{"compound": "U2N2S", "space_group": "P-3m1", "method": "r2SCAN", "unscreened Drude plasma energy [eV]": 1.02, "lowest unscreened intraband plasma energy over electric-field directions [eV]": 0.25, "lowest plasmon frequency [eV]": 13.85, "solar absorptance αs (opaque) [%]": 67, "visible transmittance T_vis at a film thickness of 10 nm [%]": 60, "spectral width of the indefinite-permittivity range [eV]": 0.00}
{"compound": "CsTc3Se4Br2", "space_group": "P2_1/c", "method": "r2SCAN", "r2SCAN band gap before spin-orbit correction [eV]": 1.19}